Pd3AgCu2 (No. 123), neutral antisite Cu on the Pd sublattice (8-fold site), 24-atom cell, from the pure elements | DFT (r2SCAN) | defect formation enthalpy ΔHf 0.0 eV
Hf4VS8Se2 (No. 8) | HSE06+D3(BJ) | calculated bandgap 0.8 eV
NbNiAl2 (No. 123), Si incorporated on the Al sublattice, 1 in 16 | DFT-LDA (remark: doubtful: it includes the strain energy of another functional's geometry) | energy of substitution 0.1 eV
Rb2K2OBr2(100) surface (No. 139), 10.3 Å film | MVS | CBM depth below vacuum 0.8 eV
NaBa3BiO6 (No. 167), N incorporated on the O sublattice, 1 in 24 | DFT-LDA | total spin moment per cell 1 Bohr magnetons | maximum spin magnetic moment on a single atom 0.834 Bohr magnetons
Co3In2O8 (No. 12) | hybrid DFT (HSE06) | formation energy per atom -1.3 eV/atom
Ti7As2S2 (No. 44), neutral Ti vacancy (3-fold site), 33-atom cell | DFT (PBEsol) | near-Fermi-level density of states (DOS, window half-width ≈ 0.4 eV) 0.754 states/eV per atom
In2Hf2O7 (No. 12) | DFT (PBEsol) | formation energy per atom -2.6 eV/atom
Sc2PBi (No. 160), neutral Sc vacancy (site 1 of 2), 28-atom cell, from the pure elements | DFT (PBEsol) | defect formation enthalpy ΔHf 3.1 eV
CdHg2Zn2Te5(100) surface (No. 5), 10.0 Å film | hybrid DFT (HSE06) | calculated bandgap 2.0 eV
Sr4PbSe5 (I4/m), (100) surface, 9.8 Å film | GW (G₀W₀@PBEsol) | calculated bandgap 3.1 eV
ScHf5N6 (C2/m), neutral Sc-on-Hf antisite (site 1 of 3), 36-atom cell | DFT (PBEsol) | near-Fermi-level density of states (DOS, window half-width ≈ 0.4 eV) 0.281 states/eV per atom
Co3Pt2Al(101) surface (No. 123), 10.4 Å film | EAM (force field) | surface energy γ 2.3 J/m2
ScTi3Co6Ni2 (No. 160) | SevenNet-l3i5 (machine-learned potential) | formation energy per atom -0.4 eV/atom
SrAu3Si2 (No. 2) | r2SCAN+SOC | near-Fermi-level density of states (DOS, window half-width ≈ 0.4 eV) 0.355 states/eV per atom
Sr2Bi2O5 (No. 11), Ge incorporated on the Bi sublattice (site 2 of 2), 1 in 8 | optPBE-vdW (remark: doubtful) | calculated max. energy gap near EF 0.847 eV